According to vdW-DF, BaMgO2 (space group Pnma) has a calculated lowest direct band-gap energy E_dir of 3.578 eV.